- Si(100)-(2×1):H (one H on each dimer atom) with 1.7 H per nm² replaced by F, cell area 1.18 nm²: r2SCAN+rVV10 (remark: from a provisional projection) ⟨ICOHP⟩ of intact Si–Si back bonds, before modification, surface Si sites taking up 1 added F -5.35 eV, mean ICOHP of the intact Si–Si back bonds after modification, for surface Si bonded to 1 added F -5.48 eV